Calculated properties

HexSH adsorbed on Si0.5Ge0.5(100)-(2×1), with one H on each dimer atom, coverage 0.82 per nm², intact | r2SCAN+rVV10 (remark: one random arrangement of the alloy) | min. nonbonded d(H···H), adsorbate-surface 2.28 Å
H2/θ-TaN(0001) with a full monolayer of NH on the next-layer N positions, coverage 1.12 per nm², intact | r2SCAN+rVV10 (remark: an idealized termination) | min. nonbonded d(H···H), adsorbate-surface 2.27 Å | largest H-H bond length change, adsorbed minus free molecule 0.004 Å
Sn(NMe2)4 adsorbed on AlN(0001), with NH2 on three in four of the top Al atoms and NH3 on the rest, coverage 1.00 per nm², intact | r2SCAN+rVV10 (remark: the slab has an unscreened polarization field) | min. nonbonded d(H···H), adsorbate-surface 2.23 Å | largest Sn-N bond length change, adsorbed minus free molecule 0.027 Å | largest C-N bond length change, adsorbed minus free molecule 0.011 Å
(benzene)(1,3-cyclohexadiene)ruthenium adsorbed on diamond(100)-(2×1), with one H on each dimer atom, coverage 0.99 per nm², intact | r2SCAN+rVV10 | min. nonbonded d(H···H), adsorbate-surface 2.12 Å | largest Ru-C bond length change, adsorbed minus free molecule 0.014 Å